Computed values

According to ωB97M-V/SMD//B3LYP-D4 with no outer waters, aqueous-phase [Zn(C₃H₄N₂)₂(H₂O)₄]2+ (octahedral, singlet, ligand bound by 2 ring N, protonated at ring N ×2; ligand, in any protonation state: imidazole) has a lowest Wiberg bond order from Zn to the ligand's ring N of 0.16, a highest Wiberg bond order from Zn to the ligand's ring N of 0.17 and a Wiberg bond index between zinc and the aqua ligand of 0.09.